Simulation summary

a-Ca0.5Si0.5O1.29N0.14 in contact with 4H-SiC
functional: r2SCAN meta-GGA
remark: a learned potential made the glass
insulator mass density ρ: 2.629 g/cc
relative permittivity of the insulating film at optical frequencies: 2.641

a-B0.8Mg0.2O1.4 in contact with GaN
functional: r2SCAN meta-GGA
remark: a learned potential made the glass
insulator mass density ρ: 1.877 g/cc
relative permittivity of the insulating film at optical frequencies: 2.125

a-Zr0.6Ta0.4O2.2 in contact with GaP
functional: r2SCAN meta-GGA
remark: a learned potential made the glass; this method failed its lab check
insulator mass density ρ: 6.097 g/cc
relative permittivity of the insulating film at optical frequencies: 4.300

a-Si0.9La0.1O1.42N0.35 in contact with 4H-SiC
functional: r2SCAN meta-GGA
remark: a learned potential made the glass
insulator mass density ρ: 2.779 g/cc
relative permittivity of the insulating film at optical frequencies: 2.592

a-La0.6Al0.4O1.5 in contact with Ge
functional: r2SCAN meta-GGA
remark: a learned potential made the glass; this method failed its lab check
insulator mass density ρ: 5.110 g/cc
relative permittivity of the insulating film at optical frequencies: 3.589

a-Ga0.5Si0.5O1.5N0.17 in contact with Si
functional: r2SCAN meta-GGA
remark: a learned potential made the glass; this method failed its lab check
insulator mass density ρ: 3.264 g/cc
relative permittivity of the insulating film at optical frequencies: 2.624

a-Mg0.6Al0.4O1.2 in contact with 3C-SiC
functional: r2SCAN meta-GGA
remark: a learned potential made the glass; this method failed its lab check
insulator mass density ρ: 2.823 g/cc
relative permittivity of the insulating film at optical frequencies: 2.707

a-B0.6Y0.4O0.91N0.39 in contact with 4H-SiC
functional: r2SCAN meta-GGA
remark: a learned potential made the glass
insulator mass density ρ: 3.642 g/cc
relative permittivity of the insulating film at optical frequencies: 3.391

amorphous In0.6Ga0.4O1.5 on GaN
functional: r2SCAN meta-GGA
remark: a learned potential made the glass
insulator mass density ρ: 6.088 g/cc
relative permittivity of the insulating film at optical frequencies: 4.070

a-Zr0.7Ti0.3O2 in contact with GaP
functional: r2SCAN meta-GGA
remark: a learned potential made the glass; this method failed its lab check
insulator mass density ρ: 4.862 g/cc
relative permittivity of the insulating film at optical frequencies: 4.776

amorphous Ge0.7Al0.3O1.85 on GaN
functional: r2SCAN meta-GGA
remark: a learned potential made the glass
insulator mass density ρ: 3.327 g/cc
relative permittivity of the insulating film at optical frequencies: 2.524

a-Mg0.9Ca0.1O in contact with 4H-SiC
functional: r2SCAN meta-GGA
remark: a learned potential made the glass
insulator mass density ρ: 2.882 g/cc
relative permittivity of the insulating film at optical frequencies: 2.936